At the vdW-DF level, orthorhombic NiAu2CuSn2 (Immm) (at a pressure of 16 GPa) shows a volume of 17 Å³ per atom.

At the PET-OMAD-S (machine-learned potential) level, Ga7P2As4Sb (R3m) shows an elastic constant C44 of 32.03 GPa, a Poisson's ratio (Hill average) of 0.265, a Vickers hardness (empirical estimate) of 5.422 GPa, a longitudinal speed of sound in a polycrystal of 4.704 km/s, a transverse speed of sound in a polycrystal of 2.659 km/s and an elastic Debye temperature of 311.0 K.

At the GGA-PBEsol level, GaAlB2AsP3 (Pm) shows a bulk modulus of 105 GPa.

According to HSE, tetragonal ZrAlSe (P4/nmm) (remark: without LO-TO splitting) has a top optical phonon of 384 cm⁻¹.

At the PET-OMAD-S (machine-learned potential) level, MgZnIn4O8 (F-43m) (-2.25% uniaxial strain along [111]) shows an energy relative to the unstrained cell of 3.653 meV/atom and a uniaxial stress, positive in tension of -4.056 GPa.

According to LDA, YInSe2 (R3m) has a calculated band gap of 0.5 eV.

According to HSE, tetragonal AgIn3As2S2 (P-4m2) (at a pressure of 4.5 GPa) has a lattice constant a of 4.139 Å, a lattice constant c of 11.62 Å, a density of 5.556 g/cm³, a mean distance to the nearest neighbour of 2.514 Å, a shortest distance from In to its first shell of neighbours of 2.477 Å and a longest distance from In to its first shell of neighbours of 2.571 Å.

According to GGA-PBEsol, BeMn3Te4 (P3m1) (on the lattice of BeCd3Te4) has a lowest optical phonon at the zone centre (negative if imaginary) of 30.54 cm⁻¹.

According to HISS, rhombohedral ordered Cd0.4Zn0.6S0.2Se0.8 (R3m) (under biaxial strain of -1.5% in the (11-20) plane) has a calculated smallest direct gap of 2.314 eV, an energy relative to the unstrained cell of 3.867 meV/atom and a mean in-plane stress, positive in tension of -1.706 GPa.

According to GGA-PBEsol, tetragonal RbLi2F3 (I4/mmm) (remark: without LO-TO splitting) has a top optical phonon of 467 cm⁻¹.

According to HISS+SOC, LaRhGe (P-6m2) has a calculated band gap of 0.0 eV.

At the GGA-PBEsol level, tetragonal Zn2AsBr (P-4m2) shows an energy of formation of -0.4 eV per atom.

According to rSCAN, tetragonal Si3Ge2Sn (I-4m2) (+1.2% [001] uniaxial strain) has a calculated band gap of 0.4 eV.

At the r²SCAN level, Ba2CuZnGe2 (P-6m2) (on the lattice of Ba2CuZnSn2) shows a resistivity from phonons at 300 K (in the basal plane) of 60.23 μΩ cm, an electron-phonon coupling constant λ of 0.493 and an electrons' mean free path at 300 K of 4.437 nm.

At the GGA-PBEsol level, orthorhombic ordered RbCuTe0.5Se0.5 (Amm2) shows a transverse speed of sound in a polycrystal of 1.275 km/s and an elastic Debye temperature of 130.5 K.

According to GGA-PBEsol, tetragonal ordered CuIn0.5Al0.5Te2 (I-4) has a bulk modulus of 54 GPa.